amorphous HfO2 with 6.7 OH per nm², then modified (added HCl: 0.8 per nm²), recoil ejection of HfCl from the surface, kick along the outward normal to the group HfCl as a whole, which has 6 Hf-O bonds to the surface and whose Hf lies 3.26 Å below the highest atom, 1.19 nm² cell at 0 K | r2SCAN molecular dynamics (remark: not checked against measurements; a learned potential made the glass) | estimated kinetic energy of outward center-of-mass motion of escaped HfClO(OH) for a recoil of 21.38 eV: 3.52 eV | estimated kinetic energy of outward center-of-mass motion of escaped HfClO(OH) for a recoil of 29.76 eV: 9.39 eV